{"compound": "Cu6SiZn3", "space_group": "#11", "method": "DFT (r2SCAN)", "states at the Fermi level [per eV per atom]": 0.26}
{"compound": "ZrVAs", "space_group": "I4/mmm", "method": "DFT (r2SCAN)", "mean interband ε2 from 800 to 2500 nm": 30}